Simulation summary

When gaseous CH2tBu (name: neopentyl radical) is calculated with CCSD(T)//ωB97X-D3(BJ), the adiabatic electron affinity is 0.15 eV.
We ran HSE06-D3(BJ)//r²SCAN+rVV10 on the reaction NH3(g) → NH2* + H* (dissociative adsorption) at neighbouring atoms of two dimers in one row (bare Ge and bare Ge) on clean Ge(001)-2×1 (2.56 nm² cell) (remark: r2SCAN+rVV10 missed its lab check on barriers) and found that its activation barrier (from the adsorbed state) is 1.44 eV, its transition-state energy (relative to the separated reactants) is 0.25 eV and its reverse barrier is 0.94 eV.
We ran HSE06 on r²SCAN geometries on an O atom (bonded to 1 In and 3 Zn; 3.35 Å from the defect) at interstitial H (charge +1; as a hydroxyl; nearest metals Zn at 2.3 Å, Zn at 2.4 Å, Zn at 2.5 Å, In at 2.5 Å and In at 2.7 Å) in InGaZnO4 in the amorphous state (remark: such values missed their lab check; a learned potential made the glass) and found that its quadrupole coupling C_Q of ¹⁷O is -2.69 MHz.
When the reaction N-H* + Mo(MeCp)(CO)2(NO) → N-Mo(CO)2(NO)* + MeCpH (Mo(MeCp)(CO)2(NO) = dicarbonyl(methylcyclopentadienyl)(nitrosyl)molybdenum) at a full inhibitor layer of acetic acid (bound by AcOH + NH2* → C2H3O2* + NH3; 4.3 per nm²), less one molecule per cell, on amorphous Si3N4 surface with 4.3 NH2 nm⁻² and 4.3 NH nm⁻² (in-plane cell area 1.16 nm²) is calculated with ωB97M-V//r²SCAN+rVV10 (remark: not checked against measurements; its edge-sharing tetrahedra may be unusually reactive; one patch of a glass that a learned potential made; the slab has a lower form), the transition-state energy (relative to the separated reactants) is 1.73 eV, the activation barrier (from the adsorbed state) is 2.70 eV, the shift of the transition-state energy by the inhibitor (inhibited less uninhibited surface, each at its best site) is 0.87 eV, the reaction energy (from the separated reactants to the adsorbed products) is 1.02 eV and the reaction energy (from the separated reactants to the separated products) is 1.03 eV.
We ran PBEsol on r²SCAN geometries on one impact of a neutral 15 eV Ar atom on m-HfO2(-111) fluorinated to 18.3 F atoms/nm² (incident along the normal, aimed at a point 0.1 Å from the highest atom, which is F, on a line that passes 0.08 Å from F 1.8 Å above the top and 0.69 Å from Hf at the top, slab at 0 K) (remark: not checked against measurements; one trajectory, not a mean) and found that its lasting energy change (of the relaxed slab and whatever left it, at rest, over the untouched slab and the free projectile) is 1.32 eV.
We ran r²SCAN on a P-on-Zn substitution in wurtzite zinc oxide (P6_3mc) (charge +3, C3v symmetry, local vibrational mode: the highest of 3 found about its light atoms, 2-fold degenerate) (remark: further local modes may be missing) and found that its share of the mode's kinetic energy (on the defect's P) is 0.46, its share of the mode's kinetic energy (on an O 1.57 Å from the defect's P, the highest in share of 3 such) is 0.18, its share of the mode's kinetic energy (on an O 1.57 Å from the defect's P, the 2nd highest in share of 3 such) is 0.18 and its share of the mode's kinetic energy (on an O 1.57 Å from the defect's P, the 3rd highest in share of 3 such) is 0.16.
We ran r²SCAN-D4//ωB97X-D3(BJ) on the reaction TaF2(OH)(g) → TaF(OH)(g) + F(g) (remark: not checked against measurements; a ground state's spin is unsure) and found that its bond dissociation energy at 0 K is 6.51 eV.
When the gas-phase dissociative electron attachment e⁻ + GaMe2(iPr) → GaMe(iPr) + CH3⁻ is calculated with CCSD(T)//ωB97X-D3(BJ) (remark: not checked against measurements), the thermochemical threshold energy at 0 K is 3.18 eV.
We ran RPBE on copper (Cu) (Fm-3m) ((100) equi-biaxial tensile straining with free Poisson relaxation perpendicular to the plane) and found that its mean in-plane true stress (at 0.8% biaxial strain) is 0.83 GPa, its mean in-plane true stress (at 2% biaxial strain) is 1.81 GPa, its mean in-plane true stress (at 4% biaxial strain) is 2.77 GPa, its mean in-plane true stress (at 5% biaxial strain) is 2.94 GPa, its mean in-plane true stress (at 6% biaxial strain) is 2.89 GPa and its mean in-plane true stress (at 8% biaxial strain) is 2.30 GPa.
When one Ta atom on free-standing monolayer 1H-MoTe2 with two Te vacancies, one in each face and as close as they can be (at the transition state for passing through) is calculated with r²SCAN+rVV10, the deformation energy of the sheet is 3.07 eV.
When Pt5MgAs (P4/mmm) (crystal structure from r2SCAN) is calculated with HSE, the ballistic conductance per area (across the (001) plane) is 0.372 ×10¹⁵ S/m², the ballistic conductance per area (across the (100) plane) is 0.437 ×10¹⁵ S/m², the ballistic conductance per area (across the (110) plane) is 0.451 ×10¹⁵ S/m², the ballistic conductance per area (across the (101) plane) is 0.435 ×10¹⁵ S/m² and the ballistic conductance per area (across the (111) plane) is 0.449 ×10¹⁵ S/m².
When the gas-phase dissociative electron attachment e⁻ + InMe(AsH3) → InMe⁻ + AsH3 is calculated with B2GP-PLYP-D3(BJ)//ωB97X-D3(BJ) (remark: not checked against measurements), the thermochemical threshold energy at 0 K is 0.07 eV.
We ran PBE0-D3(BJ)/SMD//B3LYP-D4 on the splitting of the Si–N linkage of Si(NHSiH3)(OSiH3)(OH)-NHSiH3 (a molecular model of silicon oxynitride) by a molecule of HF in aqueous media (associative pathway, 3 additional explicit waters, etchant concentration 1 mol/L) (remark: this method missed its lab check; the change with temperature is unreliable; ωB97M-V's Si-N barriers are far below those from measured etch rates) and found that its log10 of the Eyring rate per bond in s⁻¹ (80 °C, 1 mol/L of etchant) is 3.3.
When the O site occupied by N in a stack of amorphous HfO2 between two TaN(001) contacts (2.1 Å from the outermost atomic plane of the electrode at interface 1, coordinated by 3 Hf and 1 Ta, 8.0×10¹³ cm⁻²) is calculated with LAK (remark: one site in one model; not checked against measurements), the formation energy at the electrode's Fermi level (against N2 molecules and O2 molecules) is 2.43 eV.
When an O atom (bonded to 3 Ga; 3.16 Å from the defect) at interstitial H (charge -1; as a hydroxyl; nearest metals Ga at 2.5 Å, Ga at 2.5 Å, Ga at 2.6 Å, Ga at 2.7 Å and Ga at 2.7 Å) in Ga2O3 in the amorphous state is calculated with HSE06 on r²SCAN geometries (remark: such values missed their lab check; a learned potential made the glass; metals trap two of the electrons, and in HSE06 such forms are almost never as stable as charge +1; includes a lasting rearrangement of the glass), the quadrupole coupling C_Q of ¹⁷O is 4.94 MHz.
We ran ωB97M-V//ωB97X-D3(BJ) on the gas-phase dissociation CHBrI⁻ → CHI⁻ + Br (remark: not checked against measurements) and found that its dissociation energy at 0 K is 3.10 eV.